Simulation summary

crystal	symmetry	method	average Bi Bader charge [e]	average Te Bader charge [e]	average Se Bader charge [e]
Bi$_4$Te$_3$Se$_3$	Cm	r²SCAN+rVV10	0.94	-0.43	-0.82